At the r2SCAN level, HfNi₆Ge₆ [P6/mmm] (+1.5% (0001) biaxial strain) shows a density of states within about 0.4 eV of the Fermi level of 0.549 states/eV per atom, an energy relative to the unstrained cell of 5.369 meV/atom and a mean in-plane stress, positive in tension of 4.275 GPa.
According to vdW-DF-cx, FeCoPt [Pnma] has a density of states within about 0.4 eV of the Fermi level of 1.211 states/eV per atom, a spin polarisation near the Fermi level of -30.97 % and a largest spin moment on one atom of 2.646 μB.
At the rVV10 level, VTi₄S₆Se₄ [P3m1] shows a density of states within about 0.4 eV of the Fermi level of 0.427 states/eV per atom, a spin polarisation near the Fermi level of 24.68 % and a largest spin moment on one atom of 1.071 μB.
At the LDA level, lanthanum hexaboride [Pm3̄m] shows a density of states within about 0.4 eV of the Fermi level of 0.141 states/eV per atom.